DFT results

crystal	symmetry	theory	net magnetic moment [μB/atom]
cubic Cs3YF6	Fm-3m	r²SCAN	0.0